DFT results

Q: What does HSE06 on r2SCAN geometries give for an O atom (bonded to 2 In and 2 Ga; 3.52 Å from the defect) at an O vacancy (charge +2; the missing O was bonded to 2 In, 1 Ga and 1 Zn; nearest metals In at 2.3 Å, In at 2.3 Å, Zn at 2.5 Å, Ga at 2.9 Å and Ga at 3.2 Å) in glassy InGaZnO4 (remark: such values missed their lab check; a learned potential made the glass; the sign means little, as η is near 1)?
A: The quadrupole coupling C_Q of ¹⁷O is 2.80 MHz.